First-principles data

RPBE on r2SCAN geometries gives an extra Be atom in amorphous Ta4N5 (relaxed from the largest voids, mean over sites) (remark: not checked against measurements; a learned potential made the glass; an estimate, as the glass settled further at some sites) a solution energy (against bulk Be) of -0.24 eV.
RPBE on r2SCAN geometries predicts that an In-for-Ru substitution in Ru₂Al₃ (space group I4/mmm, no. 139) (remark: not checked against measurements) has a solution energy (against bulk In and bulk Ru) of 2.58 eV.
r2SCAN gives an excess Ni atom in non-crystalline Al₂SiO₅ (defect charge +3, EF at mid-gap, mean over cells (lowest-energy site in each)) (remark: not checked against measurements; a learned potential made the glass) a solution energy (against bulk Ni) of 5.23 eV and a solution energy (against a free Ni atom) of 0.64 eV.
r2SCAN gives an interstitial Fe atom in TaN (space group P6̄m2, no. 187) (remark: not checked against measurements) a solution energy (against bulk Fe) of 7.51 eV.
RPBE on r2SCAN geometries predicts that an excess Ag atom in non-crystalline Pd₈₀Si₂₀ (relaxed from the largest voids, site-averaged) (remark: not checked against measurements; a learned potential made the glass) has a solution energy (against bulk Ag) of 0.76 eV and a solution energy at the easiest hop's saddle (against bulk Ag) of 1.58 eV.
HSE06 on r2SCAN geometries predicts that one Sn interstitial in carbon-doped oxide (SiCOH) with a methyl-to-Si ratio of 1/3 (defect charge +2, EF at mid-gap, mean over cells (lowest-energy site in each)) (remark: not checked against measurements; the glass is a bond-switching model) has a solution energy (against a free Sn atom) of 0.15 eV.
optB86b-vdW on r2SCAN geometries predicts that a Mo-for-Si substitution in NiSi₂ (space group Fm3̄m, no. 225) (remark: not checked against measurements) has a solution energy (against bulk Mo and bulk Si) of 1.17 eV.
DD-PBE0 on r2SCAN geometries predicts that an excess Ni atom in non-crystalline WO₃ (defect charge +3, EF at mid-gap, mean over cells (lowest-energy site in each)) (remark: not checked against measurements; a learned potential made the glass; charge or spin leaves the guest in some cells; the glass settled further in some cells; this method may prefer other sites) has a solution energy (against a free Ni atom) of -6.41 eV.
r2SCAN gives a Bi-for-Si substitution in Ti₅Si₃ (space group P6₃/mcm, no. 193) (chemical potentials bounded by the elemental phases or spontaneous vacancy formation, competing compounds not considered) (remark: not checked against measurements) a solution energy (Ti-rich, Bi from bulk Bi) of 0.10 eV and a solution energy (Si-rich, Bi from bulk Bi) of 2.27 eV.
rev-vdW-DF2 on r2SCAN+rVV10 geometries gives one Ar atom in glassy As₂Se₃ (at the minimum-energy site of one simulation cell, centre 2.79 Å from the closest atom of the guest-free glass, closest contact Ar···Se = 3.57 Å) (remark: not checked against measurements; a learned potential made the glass) a solution energy (from the free gas, negative if bound) of -0.13 eV.
PBEsol on r2SCAN geometries predicts that interstitial Ta in WN (space group Pm-3m) (remark: not checked against measurements) has a solution energy (against bulk Ta) of -0.97 eV.
r2SCAN predicts that an interstitial La atom in Ta₄N₅ (space group I4/m, no. 87) (remark: not checked against measurements; it pushes an atom of Ta off its site) has a solution energy (against bulk La) of 2.59 eV.
RPBE on r2SCAN geometries predicts that a Be-for-N substitution in HfN (space group Fm3̄m, no. 225) (remark: not checked against measurements) has a solution energy (against bulk Be and N2) of 3.65 eV.
RPBE on r2SCAN geometries predicts that a Re-for-vanadium substitution in V₂N (space group P3̄1m, no. 162) (remark: not checked against measurements) has a solution energy (against bulk Re and bulk V) of 1.68 eV.
PBEsol on rescaled r2SCAN geometries gives B at a vacancy trap site in Nb (space group Im3̄m, no. 229) (11-fold Nb-coordinated B, including the cost of creating the vacancy, α-rhombohedral B reference state) (remark: not checked against measurements) a solution energy (without zero-point energy) of 1.40 eV.
RPBE on rescaled r2SCAN geometries gives nitrogen trapped by the titanium vacancy in TiB₂ (space group P6/mmm, no. 191) (N neighboring 2 B, incl. Ti vacancy formation, μ_N from N₂(g), μ_Ti from pure Ti) (remark: not checked against measurements) a solution energy (without zero-point energy) of 7.91 eV and a solution energy (with zero-point energy from r2SCAN) of 7.93 eV.